Calculated properties

| Formula | Space group | Functional | Remark | E_f [eV atom⁻¹] |
|---|---|---|---|---|
| Ti2MnIn | P4/mmm | HSE | doubtful: it includes the strain energy of another functional's geometry | 0.1 |
| Cs6Ag3AuI2 | C2 | WC | doubtful: it includes the strain energy of another functional's geometry | -0.5 |
| Ti2CuAl3 | P6_3/mmc | SevenNet-0 (machine-learned potential) | - | -0.4 |
| MgZnGe2P4 | I-4 | SCAN+rVV10 | - | -0.3 |